With LDA, we obtain for a neutral vacant Mo site in VMoN2 (space group #194) (cell size N_atoms = 32) a mean outward shift of the defect site's first shell of neighbours of 0.040 Å and a largest shift of a host atom of 0.141 Å.
With HSE06@PBE, we obtain for the (10-11) surface of ilmenite-type ZnSnO3 (space group R-3) (8.8 Å film) an electron affinity of 5.55 eV.
With GLLB-SC, we obtain for Cd6Hg2SeSTe6 (space group R3m) a hole mass (harmonic mean over directions) of 0.156 m_e.
With HSEsol, we obtain for a (10-10) film of TaNb2N3 (about 7 Å thick ({11-20} on the underlying hexagonal axes)) a work function of 4.25 eV.